Simulation summary

r²SCAN gives an In atom (bonded to 6 O; 3.95 Å from the defect) at interstitial H (charge -1; as H on metal; nearest metals Ga at 1.6 Å, Zn at 1.7 Å, In at 3.3 Å, Ga at 3.4 Å and In at 3.4 Å) in low-density non-crystalline InGaZnO4 (mass density 5.24 g/cm³) (remark: not checked against measurements; a learned potential made the glass; usually not the lowest form at this charge; without the cell's charged background, about 0.2 eV higher per unit of positive charge; with the core hole its sign may differ) an initial-state contribution to the In 1s binding energy shift from the average over In atoms in the defect-free film of -0.13 eV and an In 1s binding energy shift in the initial-state approximation, relative to the same atom without the defect of -0.22 eV.